Simulation summary

hydroxylated α-cristobalite SiO₂(101) with 4.9 single silanols per nm², reaction O-H* + NiCp2 → O-Ni(C5H5)* + CpH (first ligand exchange), lateral cell area of 1.63 nm² by rev-vdW-DF2//r²SCAN+rVV10 (remark: not checked against measurements) -> adsorption energy before reaction (negative if bound) -0.57 eV, net reaction energy including product desorption, from separated reactants to separated products 0.58 eV, best-site reaction energy including product desorption, from separated reactants to separated products (best of the sites found) 0.38 eV
otherwise Cl-covered Si(001)-2×1, reaction H2O(g) → OH* + H* (dissociative adsorption) at the two atoms of one dimer (bare Si and bare Si), 2.36 nm² cell by rev-vdW-DF2//r²SCAN+rVV10 (remark: not checked against measurements) -> reactant adsorption energy (negative if bound) -1.15 eV, product energy relative to the isolated reactants -2.64 eV